Computed values

Within r2SCAN, Li at the Hf position (LiHf) in monoclinic hafnium dioxide (net magnetization 1 μB (q = -2), 0 μB (q = -3)) (remark: one charge is never the lowest (negative U); from an extrapolated curve; such barriers missed their lab check, and real ones can be far lower) is found to have a Marcus barrier for electron capture in charge state -2 of 2.16 eV.

A substitutional Sc atom (ScSi) in diamond cubic elemental silicon (μ_tot(q = +1) = 0 μB, μ_tot(q = 0) = 1 μB, q = 0 in a metastable atomic configuration) was studied in r2SCAN (remark: it has rearranged away from the named sites; such barriers missed their lab check, and real ones can be far lower), where its Marcus hole-capture barrier, q = 0 equals 0.06 eV.